Simulation summary

According to HSE, a pair made of C-site B and Si-site Al in zinc blende SiC (3C polytype, charge -1, spin 1/2, about C3v symmetry, nucleus: C with 4 Si at 1.87 to 1.91 Å, 2.98 Å from the atom with the most spin, mean of 3 alike) has an isotropic ¹³C hyperfine coupling constant of 18.3 MHz, an axial component b of the carbon-13 hyperfine tensor (A∥ = a + 2b) of 4.70 MHz, a ∫(ρ↑ − ρ↓) dV over the atom's Voronoi cell of 0.044 electrons, a s-projected spin magnetization within the atom's PAW sphere of 0.003 electrons and a PAW-sphere p spin population of the atom of 0.025 electrons.
At the HSE level, a substitutional Pd dopant in cubic diamond (C) (charge -1, spin 3/2, about Td symmetry, nucleus: C with 4 C at 1.52 to 1.55 Å, 3.93 Å from the atom with the most spin, mean of 12 alike) shows an isotropic ¹³C hyperfine coupling constant of 12.6 MHz, an axial component b of the carbon-13 hyperfine tensor (A∥ = a + 2b) of 1.19 MHz, a ∫(ρ↑ − ρ↓) dV over the atom's Voronoi cell of 0.029 electrons, a s-projected spin magnetization within the atom's PAW sphere of 0.005 electrons and a PAW-sphere p spin population of the atom of 0.016 electrons.